{"compound": "IrO4Rh", "space_group": "Cmmm", "system": "vanadium dopant on a Rh site, substituted fraction x = 1/4", "method": "PBE", "density of states within about 0.4 eV of the Fermi level [states/eV per atom]": 0.473, "spin polarisation near the Fermi level [%]": 9.20, "net spin moment of the cell [μB]": 0.506, "largest spin moment on one atom [μB]": 0.834}
{"compound": "WN", "space_group": "P3m1", "method": "r2SCAN+D3(BJ)", "density of states within about 0.4 eV of the Fermi level [states/eV per atom]": 0.625}
{"compound": "tantalum(IV) sulfide", "system": "two-dimensional crystal", "method": "PBE", "density of states within about 0.4 eV of the Fermi level [states/eV per atom]": 0.422}
{"compound": "B2 AlRh", "space_group": "Pm-3m", "system": "Mo dopant on an Al site, Mo doping level: 25%", "method": "r2SCAN", "density of states within about 0.4 eV of the Fermi level [states/eV per atom]": 0.627, "spin polarisation near the Fermi level [%]": 57.10, "net spin moment of the cell [μB]": 2.671, "largest spin moment on one atom [μB]": 1.480}
{"compound": "CHgRu3", "space_group": "R-3m", "method": "AM05", "remark": "doubtful", "density of states within about 0.4 eV of the Fermi level [states/eV per atom]": 1.160}
{"compound": "Co4CuNiS8", "space_group": "F-43m", "method": "MS2", "density of states within about 0.4 eV of the Fermi level [states/eV per atom]": 0.467}
{"compound": "AgPt3", "space_group": "Cmmm", "system": "+0.5% biaxial strain in the (110) plane", "method": "PBEsol", "density of states within about 0.4 eV of the Fermi level [states/eV per atom]": 0.881}
{"compound": "As3Sn4", "space_group": "R-3m", "system": "In dopant on a Sn site (3-fold site), substituted fraction x = 1/16", "method": "r2SCAN", "remark": "doubtful: the average over energy may be far from the value at the Fermi level itself, and can even change the other way", "density of states within about 0.4 eV of the Fermi level [states/eV per atom]": 0.333}
{"compound": "1T-titanium(IV) sulfide", "space_group": "P-3m1", "system": "Sc dopant on a Ti site, biaxial ε∥ = +3% on (0001), 11.1% Sc", "method": "LDA", "density of states within about 0.4 eV of the Fermi level [states/eV per atom]": 0.188}
{"compound": "GeSi4Sn3", "space_group": "P2", "system": "Bi dopant on a Si site (site 1 of 3), Bi doping level: 25%", "method": "LDA", "density of states within about 0.4 eV of the Fermi level [states/eV per atom]": 0.196}
{"compound": "aluminum", "method": "r2SCAN", "density of states within about 0.4 eV of the Fermi level [states/eV per atom]": 0.380}
{"compound": "NiPdZn2", "space_group": "Pmmm", "system": "Fe dopant on a Pd site, substituted fraction x = 1/8", "method": "PBE", "density of states within about 0.4 eV of the Fermi level [states/eV per atom]": 0.396, "spin polarisation near the Fermi level [%]": -16.83, "net spin moment of the cell [μB]": 1.961, "largest spin moment on one atom [μB]": 2.356}
{"compound": "CoNiSi4", "space_group": "R-3m", "method": "PBE", "density of states within about 0.4 eV of the Fermi level [states/eV per atom]": 0.182}
{"compound": "Co4CuNi", "space_group": "Cm", "method": "PBE", "density of states within about 0.4 eV of the Fermi level [states/eV per atom]": 1.014, "spin polarisation near the Fermi level [%]": -65.72, "largest spin moment on one atom [μB]": 1.657, "energy of mixing from Co5Cu and Ni5Cu in the Cm structure [meV/atom]": -10.51}
{"compound": "Ag3Cd", "space_group": "P63/mmc", "system": "neutral Ag-on-Cd antisite, 24-atom cell", "method": "PBEsol", "remark": "doubtful", "density of states within about 0.4 eV of the Fermi level [states/eV per atom]": 0.320}
{"compound": "AuNa2", "space_group": "I4/mcm", "system": "Cd dopant on a Na site, substituted fraction x = 1/16", "method": "LDA", "density of states within about 0.4 eV of the Fermi level [states/eV per atom]": 0.297}